MACE-MPA-0 (machine-learned potential) run on rhombohedral ordered Ga0.5Al1.5O3 in R-3, no. 148, neutral V_Al center (site 2 of 2), 40-atom supercell, elemental reference states finished: formation enthalpy = 11.16 eV
PET-OMat-S (machine-learned potential) run on Fe6Co5Ni in Pmmm, neutral Co vacancy (site 3 of 3), 24-atom cell, from the pure elements finished: formation enthalpy = 1.52 eV
DFT-PBEsol run on tetragonal PbSnTe2 in P4/nmm, no. 129, neutral V_Pb center, 32-atom supercell, elemental reference states finished: formation enthalpy = 1.42 eV
DFT-PBEsol run on hexagonal ordered Hf0.2Zr0.8 in P-6m2, no. 187, neutral Zr_Hf center, supercell size: 40 atoms, chemical potential limit: Hf-rich finished: formation enthalpy = 0.02 eV
DFT (LDA) run on trigonal Bi2Se in P-3m1, no. 164, neutral V_Se center (6-fold site), supercell size: 36 atoms, chemical potential limit: Se-rich finished: formation enthalpy = 0.87 eV
PET-OMat-S (machine-learned potential) run on CuInSe2 in P-4m2, neutral Cu interstitial, 32-atom cell, from the pure elements finished: formation enthalpy = 1.32 eV
DFT-PBEsol run on cubic Fe4HfY in F-43m, no. 216, neutral V_Hf center, 24-atom supercell, elemental reference states finished: formation enthalpy = 2.66 eV
DFT-r2SCAN run on hexagonal BN in P-6m2, no. 187, neutral F_i center, supercell size: 36 atoms, chemical potential limit: N-rich (remark: doubtful: it includes the strain energy of another functional's geometry) finished: formation enthalpy = 0.41 eV
DFT-r2SCAN run on orthorhombic ordered Mg0.25Zn0.75O in Amm2, no. 38, neutral V_Zn center (site 1 of 2), 32-atom supercell, elemental reference states (remark: doubtful: it includes the strain energy of another functional's geometry) finished: formation enthalpy = 6.24 eV
SevenNet-l3i5 (machine-learned potential) run on orthorhombic ZrK2O3 in Pnma, no. 62, neutral O_i center, 24-atom supercell, elemental reference states (remark: doubtful) finished: formation enthalpy = 0.21 eV
PET-MAD-S 1.6 (machine-learned potential) run on monoclinic SnGe2Te3 in Cm, no. 8, neutral V_Ge center (site 1 of 2), 24-atom supercell, elemental reference states finished: formation enthalpy = -0.08 eV
PET-OMAD-S (machine-learned potential) run on YSc5N6 in P-3m1, neutral N vacancy (site 2 of 3), 36-atom cell, from the pure elements finished: formation enthalpy = 3.48 eV
WC run on rhombohedral Ti2CN in R-3m, no. 166, neutral V_C center, 28-atom supercell, elemental reference states (remark: doubtful: it includes the strain energy of another functional's geometry) finished: formation enthalpy = 0.99 eV
DFT (LDA) run on Al5PAs4 in R3m, neutral As-on-Al antisite (site 2 of 5), 40-atom cell, from the pure elements (remark: doubtful: it includes the strain energy of another functional's geometry) finished: formation enthalpy = 2.28 eV
DFT-PBE run on hunchunite (PbAu2), neutral V_Pb center, supercell size: 24 atoms, chemical potential limit: Pb-rich (remark: doubtful: it includes the strain energy of another functional's geometry) finished: formation enthalpy = 0.61 eV
PET-OMat-S (machine-learned potential) run on WMo7N8 in Pmm2, neutral Mo vacancy (site 5 of 5), 32-atom cell, from the pure elements finished: formation enthalpy = -0.12 eV
PBE+D3(BJ) run on Sn2S2SeTe in P3m1, neutral Se vacancy, 24-atom cell, from the pure elements finished: formation enthalpy = 1.46 eV
DFT-PBEsol run on mixed-valence perovskite AuCsCl3, neutral Cl_i center, 30-atom supercell, elemental reference states finished: formation enthalpy = 0.60 eV
r2SCAN+rVV10 run on tetragonal PtCu in P4/mmm, no. 123, neutral H_i center, supercell size: 24 atoms, chemical potential limit: Pt-rich (remark: doubtful: it includes the strain energy of another functional's geometry) finished: formation enthalpy = 0.24 eV
DFT-PBEsol run on HfTiRuN3 in P3m1, neutral Ti vacancy, 24-atom cell, from the pure elements finished: formation enthalpy = 2.31 eV
DFT-PBEsol run on SiGe5N8 in Cc, neutral N vacancy (site 5 of 8), 28-atom cell, from the pure elements finished: formation enthalpy = 3.48 eV
DFT-r2SCAN run on monoclinic ordered Sn0.3Ge0.3Si0.4 in Cm, no. 8, neutral V_Si center (next to 3 Ge and 1 Sn), 30-atom supercell, elemental reference states (remark: doubtful: it includes the strain energy of another functional's geometry) finished: formation enthalpy = 2.47 eV
DFT (LDA) run on trigonal ordered Cd0.5Hg0.5S0.5Se0.5 in P3m1, no. 156, neutral V_Hg center, 36-atom supercell, elemental reference states finished: formation enthalpy = 1.99 eV
DFT (LDA) run on GaSb-I, neutral Ga_Sb center, supercell size: 32 atoms, chemical potential limit: Ga-rich (remark: doubtful: it includes the strain energy of another functional's geometry) finished: formation enthalpy = 0.52 eV
DFT (LDA) run on zircon-type HfSiO4, neutral Si_Hf center, 36-atom supercell, elemental reference states (remark: doubtful: it includes the strain energy of another functional's geometry) finished: formation enthalpy = 7.36 eV
DFT-PBEsol run on La2GaAl2As in Imm2, neutral La-on-Ga antisite, 30-atom cell, from the pure elements finished: formation enthalpy = 3.23 eV
DFT-PBEsol run on Ca6MnN5 in P63/mcm, neutral N interstitial, 24-atom cell, from the pure elements finished: formation enthalpy = -0.48 eV
PET-OMat-S (machine-learned potential) run on triclinic Zr8C3N5 in P1, no. 1, neutral C_N center (site 5 of 5), 32-atom supercell, elemental reference states finished: formation enthalpy = 1.82 eV
DFT-PBEsol run on TaAs2 in C2/m, neutral As vacancy (5-fold site), under -0.8% of biaxial strain in the (010) plane, 36-atom cell, As-rich finished: formation enthalpy = 3.18 eV
DFT-PBE run on tetragonal AlLaO3 in I4/mcm, no. 140, neutral V_La center, 40-atom supercell, elemental reference states finished: formation enthalpy = 11.93 eV
DFT-PBEsol run on CuPt-ordered InGaSb2 in R3m, neutral In vacancy, 28-atom cell, from the pure elements (remark: doubtful: it includes the strain energy of another functional's geometry) finished: formation enthalpy = 2.47 eV
DFT-PBE run on tetragonal InZnAg6 in P4/mmm, no. 123, neutral Zn_In center, 32-atom supercell, elemental reference states finished: formation enthalpy = 0.06 eV